crystal, functional, remark, result
amorphous Y0.6Hf0.4O1.7 on GaN, r²SCAN, a learned potential made the glass, dielectric layer mass density 6.64 g/cm^3; relative permittivity of the insulating film at optical frequencies 3.90
a-B2O3/4H-SiC interface, r²SCAN, a learned potential made the glass, dielectric layer mass density 1.55 g/cm^3; relative permittivity of the insulating film at optical frequencies 1.93
a-Al0.9Ta0.1O1.6/GaN interface, r²SCAN, a learned potential made the glass, dielectric layer mass density 3.60 g/cm^3; relative permittivity of the insulating film at optical frequencies 2.79
a-Al0.5Si0.5O0.7N0.7/GaN interface, r²SCAN, a learned potential made the glass, dielectric layer mass density 2.60 g/cm^3; relative permittivity of the insulating film at optical frequencies 3.02
a-Al0.5Sc0.5O0.91N0.39/GaN interface, r²SCAN, a learned potential made the glass, dielectric layer mass density 3.29 g/cm^3; relative permittivity of the insulating film at optical frequencies 4.01
a-AlO1.09N0.27/GaN interface, r²SCAN, a learned potential made the glass, dielectric layer mass density 2.88 g/cm^3; relative permittivity of the insulating film at optical frequencies 2.95
a-Al0.7Ta0.3O1.8/4H-SiC interface, r²SCAN, a learned potential made the glass, dielectric layer mass density 4.62 g/cm^3; relative permittivity of the insulating film at optical frequencies 3.04
a-Al2Ge2O7/GaN interface, r²SCAN, a learned potential made the glass, dielectric layer mass density 3.19 g/cm^3; relative permittivity of the insulating film at optical frequencies 2.50
a-Zr0.6Be0.4O1.6/4H-SiC interface, r²SCAN, a learned potential made the glass, dielectric layer mass density 4.48 g/cm^3; relative permittivity of the insulating film at optical frequencies 3.96
a-GaScO3/4H-SiC interface, r²SCAN, a learned potential made the glass, dielectric layer mass density 4.23 g/cm^3; relative permittivity of the insulating film at optical frequencies 3.67
a-Ca0.6Sr0.4O/GaN interface, r²SCAN, a learned potential made the glass, dielectric layer mass density 3.41 g/cm^3; relative permittivity of the insulating film at optical frequencies 3.24
a-Al0.5Sn0.5O1.07N0.46/GaN interface, r²SCAN, a learned potential made the glass, dielectric layer mass density 4.87 g/cm^3
a-Ta0.7La0.3O1.34N0.57/4H-SiC interface, r²SCAN, a learned potential made the glass, dielectric layer mass density 7.62 g/cm^3; relative permittivity of the insulating film at optical frequencies 4.98
a-Ta0.6La0.4O2.1/4H-SiC interface, r²SCAN, a learned potential made the glass, dielectric layer mass density 6.97 g/cm^3; relative permittivity of the insulating film at optical frequencies 3.98
a-La0.7Ta0.3O1.8/4H-SiC interface, r²SCAN, a learned potential made the glass, dielectric layer mass density 6.67 g/cm^3; relative permittivity of the insulating film at optical frequencies 4.05
a-Zr0.9Be0.1O1.9/4H-SiC interface, r²SCAN, a learned potential made the glass, dielectric layer mass density 5.16 g/cm^3; relative permittivity of the insulating film at optical frequencies 4.41
amorphous P2O5 on 4H-SiC, r²SCAN, a learned potential made the glass, dielectric layer mass density 1.92 g/cm^3; relative permittivity of the insulating film at optical frequencies 1.99
amorphous Al0.9La0.1O1.5 on GaN, r²SCAN, a learned potential made the glass, dielectric layer mass density 3.30 g/cm^3; relative permittivity of the insulating film at optical frequencies 2.77
a-Al0.8Ga0.2O1.09N0.27/GaN interface, r²SCAN, a learned potential made the glass, dielectric layer mass density 3.23 g/cm^3; relative permittivity of the insulating film at optical frequencies 3.03
a-Ca2Sc2O5/GaN interface, r²SCAN, a learned potential made the glass, dielectric layer mass density 3.12 g/cm^3; relative permittivity of the insulating film at optical frequencies 3.50
a-Hf0.8In0.2O1.9/GaN interface, r²SCAN, a learned potential made the glass, dielectric layer mass density 8.59 g/cm^3; relative permittivity of the insulating film at optical frequencies 4.12
amorphous Nd2O3 on 4H-SiC, r²SCAN, a learned potential made the glass, dielectric layer mass density 6.47 g/cm^3; relative permittivity of the insulating film at optical frequencies 4.08
amorphous Ta0.8Al0.2O2.3 on 4H-SiC, r²SCAN, a learned potential made the glass, dielectric layer mass density 6.38 g/cm^3; relative permittivity of the insulating film at optical frequencies 3.74
a-Ti0.6Hf0.4O1.71N0.19/4H-SiC interface, r²SCAN, a learned potential made the glass, dielectric layer mass density 5.92 g/cm^3; relative permittivity of the insulating film at optical frequencies 4.94
amorphous La0.5Ti0.5O1.5N0.17 on 4H-SiC, r²SCAN, a learned potential made the glass, dielectric layer mass density 5.03 g/cm^3; relative permittivity of the insulating film at optical frequencies 4.57
a-Si0.7Er0.3O1.59N0.18/GaN interface, r²SCAN, a learned potential made the glass, dielectric layer mass density 4.23 g/cm^3; relative permittivity of the insulating film at optical frequencies 2.75
a-Al0.6Ho0.4O1.5/GaN interface, r²SCAN, a learned potential made the glass, dielectric layer mass density 5.56 g/cm^3; relative permittivity of the insulating film at optical frequencies 3.14
a-Ti0.8Mg0.2O1.8/4H-SiC interface, r²SCAN, a learned potential made the glass, dielectric layer mass density 3.31 g/cm^3; relative permittivity of the insulating film at optical frequencies 4.33
a-Si0.7Er0.3O1.85/GaN interface, r²SCAN, a learned potential made the glass, dielectric layer mass density 4.06 g/cm^3; relative permittivity of the insulating film at optical frequencies 2.57
amorphous Al0.8Zr0.2O1.6 on 4H-SiC, r²SCAN, a learned potential made the glass, dielectric layer mass density 3.49 g/cm^3; relative permittivity of the insulating film at optical frequencies 3.03
a-Al0.7Ti0.3O1.65/GaN interface, r²SCAN, a learned potential made the glass, dielectric layer mass density 3.06 g/cm^3; relative permittivity of the insulating film at optical frequencies 3.24
a-Sc0.5Sn0.5O1.07N0.46/4H-SiC interface, r²SCAN, a learned potential made the glass, dielectric layer mass density 4.81 g/cm^3